Computed values

gallium nitride (GaN), substitutional zinc on the gallium site, charge 0, spin 1/2, about Cs symmetry, nucleus: Ga with 4 N at 1.93 to 1.95 Å, 1.95 Å from the atom with the most spin; DD-PBE0 on HSE06 geometries; ⁶⁹Ga quadrupole coupling constant 6.98 MHz; net spin within the atom's Voronoi cell -0.003 electrons